r2SCAN+rVV10 predicts that a surface Al atom (bonded to 5 O; 1.4 Å below the adsorbate-free surface's top heavy atom) beside intact adsorbed WF6 on hydroxyl-covered (0001) face of alpha-Al2O3 bearing 15.3 bridged OH groups per square nanometre (adsorbate coverage of 0.73 per nm²) (remark: a bond of the surface opens) has a minimum Al–O bond length of 1.79 Å and a length of the longest aluminum–oxygen bond of 1.89 Å.